DFT results

* CoFe (space group P-6m2), (11-20) surface, 3.6 Å slab: DFT-PBEsol (remark: doubtful) largest spin moment on one atom 2.846 μB